Compound	System	Method	Remark	Result
transition state for diffusion of H into the Si-terminated C54-TiSi2(111) surface	axes a < b < c, 1.5 H atoms/nm², between its most stable site on the surface and that up to 2.15 Å deep	rev-vdW-DF2	the clean surface is partly reconstructed	height of H relative to the top atomic plane of the clean surface -1.19 angstrom; d_min(H–Si) 1.71 angstrom; d_min(H–Ti) 1.81 angstrom; H Bader charge -0.63 e
Ir(100) with subsurface interstitial H	1.7 H atoms/nm², most stable site 2.15 to 4.3 Å deep	rev-vdW-DF2	the real surface reconstructs, unlike this one	height of H relative to the top atomic plane of the clean surface -3.67 angstrom; d_min(H–Ir) 1.92 angstrom; H Bader charge 0.01 e
atomic H on the Cu(111) surface	2.0 H atoms/nm², most stable site	rev-vdW-DF2	-	height of H relative to the top atomic plane of the clean surface 0.99 angstrom; d_min(H–Cu) 1.74 angstrom; H Bader charge -0.25 e
subsurface interstitial H under the stepped Ru(10-15) surface	1.0 H atoms/nm², most stable site up to 2.15 Å deep	rev-vdW-DF2	-	height of H relative to the top atomic plane of the clean surface -2.60 angstrom; d_min(H–Ru) 1.89 angstrom; H Bader charge -0.16 e
the transition state for diffusion of H into the Co/Si-terminated CoSi(100) surface	the most weakly bound atom of an adsorbed layer of 10.3 H atoms/nm² (8 per cell), with the others left on the surface, between its most stable site on the surface and that up to 2.15 Å deep	rev-vdW-DF2	-	height of H relative to the top atomic plane of the clean surface -1.24 angstrom; d_min(H–Co) 1.60 angstrom; minimum separation between this H and the remaining H adatoms 2.68 angstrom; H Bader charge -0.23 e
Mo(110) with subsurface interstitial H	1.8 H atoms/nm², most stable site up to 2.15 Å deep	rev-vdW-DF2	-	height of H relative to the top atomic plane of the clean surface -0.91 angstrom; d_min(H–Mo) 1.81 angstrom; H Bader charge -0.44 e
atomic hydrogen on Pd(111)	1.7 H atoms/nm², most stable site	rev-vdW-DF2	-	height of H relative to the top atomic plane of the clean surface 0.84 angstrom; d_min(H–Pd) 1.81 angstrom; H Bader charge -0.07 e
H incorporated interstitially just under the mixed Ni–Si termination of NiSi(010)	axes b < a < c, 1.7 H atoms/nm², most stable site 2.15 to 4.3 Å deep	rev-vdW-DF2	-	height of H relative to the top atomic plane of the clean surface -3.26 angstrom; d_min(H–Ni) 1.65 angstrom; d_min(H–Si) 1.94 angstrom; H Bader charge -0.23 e